DFT results

- Sb substituting for Si at the Σ9 (221)[1-10] symmetric tilt grain boundary in fluorite CoSi2, substituted for Si where the boundary is most open, one solute atom per 1.27 nm² of grain boundary: r²SCAN (remark: not checked against measurements) segregation energy relative to a substitutional site in bulk CoSi2 (negative = favorable segregation) -0.63 eV